Computed values

1. reaction Rh(EtCp)(chd)* → Rh(EtCp)* + chd* on Rh(211) precovered with 1.1 (EtCp) per nm², 1.78 nm² cell, chd: 1,3-cyclohexadiene: rev-vdW-DF2 (remark: DFT didn't follow the whole path) transition-state Rh–C bond length for the bond being broken 2.81 Å, magnitude of the TS imaginary frequency with the slab atoms held fixed 30 cm⁻¹, Bader charge on the adsorbate in the transition state (net) -0.28 e, ZPE correction to Ea,fwd -0.04 eV
2. ZrSiO4 (I41/amd), La on Zr's site next to a vacancy of O, charge +2, spin 1/2, about C1 symmetry, nucleus: Si with 4 O at 1.60 to 1.65 Å, 1.65 Å from the atom with the most spin: HSE06 (remark: the defect's images may have set the spin's place; the isotropic part lacks core polarization) ²⁹Si HFC Axx (principal value of smallest magnitude) 23.9 MHz, ²⁹Si principal hyperfine coupling constant (intermediate in magnitude) 26.2 MHz, largest-magnitude principal value of the ²⁹Si hyperfine tensor 27.1 MHz